Within HSE06, Ti2NiPd in P4mm is found to have a D(E) averaged from about 0.2 eV below to about 0.2 eV above EF of 0.588 states/eV per atom and a mean carrier speed at the Fermi energy of 3.225 10⁵ m/s.
NbAl2Mn3 in P4/mmm was studied in rMS-RPBEl, where its D(E) averaged from about 0.2 eV below to about 0.2 eV above EF equals 0.678 states/eV per atom, its degree of spin polarisation around EF equals -32.57 % and its highest spin moment of any atom equals 2.995 Bohr magnetons.
Ti3Ir2Pt in P4/mmm (-2.4% biaxial strain in the (001) plane) was studied in HSE06, where its D(E) averaged from about 0.2 eV below to about 0.2 eV above EF equals 0.596 states/eV per atom, its E(ε) − E(0) equals 22.92 meV atom⁻¹ and its mean in-plane normal stress in the tension-positive convention equals -10.64 GPa.
ordered CaGa0.5Al0.5 in No. 63 was studied in MS-B86bl, where its D(E) averaged from about 0.2 eV below to about 0.2 eV above EF equals 0.644 states/eV per atom.
Within r2SCAN+SOC, Hf4AgN2S in P-6m2 is found to have a D(E) averaged from about 0.2 eV below to about 0.2 eV above EF of 0.406 states/eV per atom.
Within PBEsol, Cd1 Hf1 Sb1 in No. 129 is found to have a D(E) averaged from about 0.2 eV below to about 0.2 eV above EF of 0.404 states/eV per atom, a Hill shear modulus of 37.67 GPa, a VRH-averaged elastic modulus E of 98.27 GPa, an elastic stiffness c11 of 110.8 GPa, an elastic stiffness c12 of 62.98 GPa and an elastic stiffness c13 of 61.72 GPa.
TiTa2Ru3 in P4/mmm was studied in LDA, where its D(E) averaged from about 0.2 eV below to about 0.2 eV above EF equals 0.922 states/eV per atom.
Al4 Pd2 Zn1 in No. 65 was studied in optB88-vdW, where its D(E) averaged from about 0.2 eV below to about 0.2 eV above EF equals 0.225 states/eV per atom.
La1 Si3 Zn4 in No. 123 was studied in HSE06, where its D(E) averaged from about 0.2 eV below to about 0.2 eV above EF equals 0.186 states/eV per atom.
Within WC, Cu1 Hf1 In1 in No. 186 is found to have a D(E) averaged from about 0.2 eV below to about 0.2 eV above EF of 0.261 states/eV per atom.
NiAs-type IrSb was studied in PBEsol, where its D(E) averaged from about 0.2 eV below to about 0.2 eV above EF equals 0.487 states/eV per atom and its mean carrier speed at the Fermi energy equals 7.260 10⁵ m/s.
As2 Mo1 Ta1 in No. 44 ((100) plane strained biaxially by +2%, remaining dimensions unchanged) was studied in LDA, where its D(E) averaged from about 0.2 eV below to about 0.2 eV above EF equals 0.383 states/eV per atom, its mean carrier speed at the Fermi energy equals 4.485 10⁵ m/s, its E(ε) − E(0) equals 17.18 meV atom⁻¹ and its mean in-plane normal stress in the tension-positive convention equals 8.202 GPa.
Within r2SCAN, Mo2 Ru1 Ti1 in No. 216 (at 9 gigapascals) (remark: doubtful) is found to have a D(E) averaged from about 0.2 eV below to about 0.2 eV above EF of 0.482 states/eV per atom.
Hf1 N3 Ti2 in No. 71 (with the lattice vectors of Ti2NbN3) was studied in r2SCAN, where its D(E) averaged from about 0.2 eV below to about 0.2 eV above EF equals 0.387 states/eV per atom, its Drude plasma energy ħω_p averaged over directions equals 7.250 eV and its mean ρ0 × λ over crystal directions equals 7.102 10⁻¹⁶ Ω m².
Ge2 In2 La1 in No. 164 was studied in PBEsol, where its D(E) averaged from about 0.2 eV below to about 0.2 eV above EF equals 0.419 states/eV per atom, its Drude plasma energy ħω_p averaged over directions equals 3.595 eV, its basal-plane Drude plasma energy ħω_p equals 4.257 eV, its ħω_p,c equals 1.591 eV, its mean ρ0 × λ over crystal directions equals 22.91 10⁻¹⁶ Ω m² and its product of resistivity and electron mean free path in the ab plane equals 17.03 10⁻¹⁶ Ω m².
Fe1 Mn3 Ni2 in No. 123 ((110) plane strained biaxially by +3%, remaining dimensions unchanged) was studied in BLYP (remark: doubtful: the cells may be in different spin or electronic states, so their differences needn't come from the stated change), where its D(E) averaged from about 0.2 eV below to about 0.2 eV above EF equals 1.067 states/eV per atom, its degree of spin polarisation around EF equals -14.50 % and its highest spin moment of any atom equals 3.503 Bohr magnetons.